Simulation summary

Compound  Space group  Case  Theory  Result
Sc2InN3  P-3m1  -3.6% biaxial strain in the (0001) plane  DFT (PBEsol)  energy relative to the unstrained cell 47.51 meV/atom; mean in-plane stress, positive in tension -19.01 GPa
LaCoAl6  P4/mmm  -  r2SCAN meta-GGA  formation energy -0.4 eV/atom
LaSF  P4/nmm, No. 129  -  PET-OMAD-S (machine-learned potential)  elastic constant C44 28.51 GPa; Poisson's ratio (Hill average) 0.314; longitudinal speed of sound in a polycrystal 4.813 km/s; transverse speed of sound in a polycrystal 2.507 km/s; elastic Debye temperature 313.4 K
Co₂SbAsS₂  P2₁, No. 4  +3% strain along [001], no Poisson relaxation  r²SCAN+rVV10  energy relative to the unstrained cell 12.54 meV/atom; uniaxial stress, positive in tension 8.399 GPa